Calculated properties

Rb2SiH6 (Fm-3m) by r2SCAN+rVV10 => volume per atom 14.4 Å³ per atom
Ba(N3)Cl (P2_1/m) by r2SCAN+rVV10 => volume per atom 19.0 Å³ per atom